crystal & space group & case & functional & remark & result \\
\hline
ordered HfTe0.75Se0.25 & C2 & - & optB88-vdW & doubtful: it includes the strain energy of another functional's geometry & heat of formation -0.67 eV atom⁻¹ \\
Ga3Al2B3P8 & P222 & neutral Al-on-B antisite (site 1 of 3), 32-atom cell, from the pure elements & r2SCAN+SOC & - & formation enthalpy -1.77 eV \\
TaMo2C & - & (11-20) film, about 8 Å thick (on the ordered crystal's own axes), with Cr for the outermost Mo & DFT-PBEsol & - & magnetic moment 0.38 μ_B/atom \\
Cs2KIrO6 & Fm-3m & oxygen-site chlorine, 1/24 substitution & DFT (r2SCAN) & doubtful: the cells may be in different spin or electronic states, so their differences needn't come from the stated change & computed largest Eg near the Fermi energy 0.387 eV; computed electronic gap between occupied and empty levels 0.048 eV \\
SnSi6C(010) slab & Cm & 9.1-Å-thick slab & DFT (r2SCAN) & - & average distance from each atom to its closest neighbor 2.125 Å; distance between the top and bottom atomic planes of the slab 8.230 Å; separation of the closest pair of atoms 1.785 Å \\
Ca2Zn3Ga4Sn & P-4m2 & neutral vacancy on the zinc sublattice (8-fold site), 30-atom supercell & r2SCAN+SOC & - & N(E) within ~0.4 eV of EF 0.251 states/eV per atom \\
ordered Hf0.6Zr0.4Se2 & C2/m & nanosheet, 1 ML & HSE06+D3 & - & CBM depth below vacuum 4.89 eV \\
La2Au3Ag & Fmmm & gold-site mercury (site 1 of 2), 1/18 substitution & DFT (r2SCAN) & - & unit cell dimension a 7.425 Å; cell length b 9.526 Å; unit-cell parameter c 16.56 Å; mean dopant–neighbour distance over the 3 closest atoms 2.767 Å; change in average atomic volume 0.230 % \\
RhTeBr & P3m1 & rhodium-site palladium, 1/9 substitution & DFT-PBEsol & doubtful & net magnetic moment of the simulation cell (spin only) 0.000 μB; maximum local spin moment 0.000 μB \\
YScIr & P-62m & - & DFT-PBEsol & - & N(E) within ~0.2 eV of EF 1.258 states/eV per atom; polycrystalline shear modulus in the Voigt-Reuss-Hill approximation 22.79 GPa; E_VRH 63.74 GPa; elastic stiffness constant C11 138.1 GPa; elastic stiffness constant C12 88.65 GPa; elastic stiffness constant C13 92.15 GPa \\
CaCu2Pd2Zn2 & Imm2 & - & PET-OMAD-S (machine-learned potential) & - & cell volume per atom 15.1 Å3/atom \\
M-type lutetium orthotantalate & C2/c & lutetium-site tellurium, 1/4 substitution & hybrid DFT (HSE06) & - & substitution energy 10.47 eV \\
Zr4InN3 & P63/mmc & O substituting for N (site 2 of 2), 1 in 18 & hybrid DFT (HSE06) & - & substitution energy -0.91 eV \\
PtPd5Ag4 & P4/mmm & neutral vacancy on the platinum sublattice, 40-site supercell, all Δμ = 0 relative to the elemental phases & MACE-MPA-0 (machine-learned potential) & - & formation enthalpy 1.09 eV \\
NbPt2 & Immm & - & r2SCAN+SOC & - & N(E) within ~0.2 eV of EF 0.536 states/eV per atom; Fermi-surface average of vF 6.051 10⁵ m/s \\
MgZrGa2 & P4/mmm & Si substituting for Ga, 1 in 16 & hybrid DFT (HSE06) & - & substitution energy 0.52 eV \\
LiCa4B3N6 & Im-3m & calcium-site antimony, 12.5% Sb doping & DFT-PBEsol & doubtful: a label or description may not fit the structure that was computed & mean dopant–neighbour distance over the 6 closest atoms 2.562 Å \\
Nb3Ru & Fm-3m & Hf substituting for Nb (next to 8 Nb), 1 in 24 & r2SCAN+D3(BJ)-ATM & - & substitution energy 0.63 eV \\
WMoGeSi3 & P4mm & Sn substituting for Si (next to 4 Ge, 1 Mo, 1 Si and 4 W), 1 in 12 & DFT (LDA) & - & N(E) within ~0.4 eV of EF 0.182 states/eV per atom \\
Ni4Cu5(101) slab & I4/mmm & 9.5-Å-thick slab & DFT-PBEsol & - & E_vac − EF 4.78 eV \\
Ni5SiSeS & Cmcm & - & PBEsol+DMFT & - & computed E_gap 0.00 eV \\
Sc2GaAlN4 & C2/m & - & DFT (LDA) & doubtful: it includes the strain energy of another functional's geometry & heat of formation -1.60 eV atom⁻¹ \\
Ti3Sn12S15P2Se13 & Cm & dopants on mutually distant sites & r2SCAN+D3(BJ) & - & minimum P–P separation 8.898 Å \\
CdAl4As4Se & R3m & arsenic-site tellurium (site 1 of 4), 1/16 substitution & DFT (r2SCAN) & - & unit cell dimension a 4.075 Å; unit-cell parameter c 50.40 Å; mean dopant–neighbour distance over the 4 closest atoms 2.741 Å; change in average atomic volume 1.300 % \\
BaPdGeSi2 & I4mm & - & DFT (r2SCAN) & - & unit cell dimension a 4.457 Å; unit-cell parameter c 10.40 Å \\
FeSi2 & P4/mmm & Ta substituting for Fe, 1 in 8 & DFT-PBEsol & - & N(E) within ~0.4 eV of EF 0.489 states/eV per atom \\
Al4BN4P & Cm & - & DFT (r2SCAN) & - & cell volume per atom 10.8 Å3/atom \\
CaNiSi3 & I4mm & (100) surface, 4.0 Å film & DFT (LDA) & doubtful & N(E) within ~0.2 eV of EF 0.604 states/eV per atom \\
FeNiSe4 & P21/c & - & DFT (r2SCAN) & - & magnetic moment 0.30 μ_B/atom \\
AlB2-type molybdenum diboride & - & boron-site nitrogen, 1/16 substitution & DFT (LDA) & doubtful: it includes the strain energy of another functional's geometry & substitution energy 1.67 eV \\
Fr2GeAs2 & C2/c & neutral interstitial germanium, 30-atom supercell & mBEEF & - & computed largest Eg near the Fermi energy 0.753 eV; computed electronic gap between occupied and empty levels 0.753 eV \\
Ga3Al5P7As & R3m & - & HSEsol & - & computed largest Eg near the Fermi energy 2.032 eV; computed electronic gap between occupied and empty levels 2.032 eV \\